According to r²SCAN, WPt5 (P4/mmm) (at 8 GPa) has a unit-cell parameter a of 2.738 Å, a c-axis lattice parameter of 11.97 Å, a crystal density of 21.45 g cm⁻³, a mean nearest-neighbour distance of 2.731 Å, a minimum first-shell distance around Pt of 2.724 Å and a maximum distance from Pt to its first-shell neighbors of 2.838 Å.
At the PBEsol level, Cu4PtSr (P-6m2) shows an average volume per atom of 16.0 A^3/atom.
According to SevenNet-l3i5 (machine-learned potential), AlCuHgSe3 (Cm) has a G_Hill of 18.10 GPa, a Hill Young's modulus E_H of 48.80 GPa, a ν_VRH of 0.348, a v_L (polycrystal) of 3.635 km/s, a speed of sound (shear waves, polycrystal) of 1.754 km/s and a Debye temperature from elastic constants of 201.2 K.
At the PBEsol+DMFT level, niobium monosulfide (NbS) (P-6m2) ((10-10) biaxial strain, ε = +1%) shows a maximum long-time d-shell magnetic moment in the paramagnetic phase of 0.111 Bohr magnetons, a max. instantaneous d moment of 1.721 Bohr magnetons and a quasiparticle mass enhancement of 1.122.